Calculated properties

The (100) surface of Y3Ge2 (P4/mbm) (3.8 Å film) was studied in DFT-HSE06, where its electronic DOS in a window of about ±0.2 eV centered on the Fermi energy equals 1.095 states/eV per atom.

Within DFT-r2SCAN, Zr2ZnSi(010) surface (Amm2, #38) (film thickness 3.8 Å) is found to have an electronic DOS in a window of about ±0.2 eV centered on the Fermi energy of 0.850 states/eV per atom.

InSn (Pmmn, #59) was studied in DFT-PBEsol, where its electronic DOS in a window of about ±0.2 eV centered on the Fermi energy equals 0.460 states/eV per atom and its mean carrier speed at the Fermi energy equals 10.96 10⁵ m/s.

Ba4Mg5La(110) surface (P4/mmm, #123) (film thickness 5.9 Å) was studied in r²SCAN+SOC (remark: doubtful), where its electronic DOS in a window of about ±0.2 eV centered on the Fermi energy equals 1.183 states/eV per atom.

VRhSb(110) surface (F-43m, #216) (film thickness 10.6 Å) was studied in DFT-PBEsol, where its electronic DOS in a window of about ±0.2 eV centered on the Fermi energy equals 0.717 states/eV per atom, its degree of spin polarisation around E_F equals 79.58 % and its maximum local spin moment equals 1.870 Bohr magnetons.

Within DFT-PBEsol, the (11-20) surface of Nb4AlC2As (P-6m2) (6.4 Å film) is found to have an electronic DOS in a window of about ±0.2 eV centered on the Fermi energy of 0.667 states/eV per atom.

The (010) surface of FrCuAs (C2/m) (8.3 Å film) was studied in r²SCAN+D3(BJ)-ATM+SOC, where its electronic DOS in a window of about ±0.2 eV centered on the Fermi energy equals 0.950 states/eV per atom.

V2IrTe6 (C2/m, #12) was studied in HSEsol, where its electronic DOS in a window of about ±0.2 eV centered on the Fermi energy equals 0.233 states/eV per atom, its degree of spin polarisation around E_F equals 16.14 % and its maximum local spin moment equals 2.189 Bohr magnetons.